We ran r²SCAN+rVV10 on KSnSb (P3m1) and found that its largest principal effective mass of holes is 1.20 m₀, its vertical energy spacing from the valence band edge to the next band below is 0.73 eV, its smallest splitting between the lowest and next conduction bands near the conduction band minimum is 1.44 eV, its smallest separation ΔE_min to the next band for near-edge hole states is 0.59 eV, its average effective mass of the heavier carrier is 0.33 m₀ and its e–h directional contrast is 16.1. We ran r²SCAN+rVV10 on MgGe3Te4 (#160) and found that its largest principal effective mass of holes is 0.19 m₀, its vertical energy spacing from the valence band edge to the next band below is 0.00 eV, its smallest splitting between the lowest and next conduction bands near the conduction band minimum is 0.00 eV, its smallest separation ΔE_min to the next band for near-edge hole states is 0.00 eV and its average effective mass of the heavier carrier is 0.18 m₀. When Ba2BiNbO6 (barium bismuth niobium oxide) (#148) is calculated with r²SCAN, the largest principal effective mass of holes is 0.53 m₀, the vertical energy spacing from the valence band edge to the next band below is 1.95 eV, the smallest splitting between the lowest and next conduction bands near the conduction band minimum is 0.28 eV and the smallest separation ΔE_min to the next band for near-edge hole states is 1.52 eV. We ran r²SCAN on Al4CO4 (Cm) and found that its largest principal effective mass of holes is 8.74 m₀, its vertical energy spacing from the valence band edge to the next band below is 0.87 eV, its smallest splitting between the lowest and next conduction bands near the conduction band minimum is 2.60 eV and its smallest separation ΔE_min to the next band for near-edge hole states is 0.78 eV.